According to ωB97X-D3(BJ), gaseous TaCl5(PMe3)⁺ (doublet, cation of: pentachloro(trimethylphosphine)tantalum) has a net Hirshfeld charge on the Ta atom of 0.56 e, a lowest Hirshfeld (stockholder) charge at any one chlorine centre of -0.10 e, a most positive Cl net atomic charge by Hirshfeld partitioning of 0.02 e, a Hirshfeld charge on the trimethylphosphine ligand of 0.81 e, an integrated spin density on the Ta atom (Hirshfeld partitioning) of 0.05 and a min. Hirshfeld spin on one Cl atom of 0.01.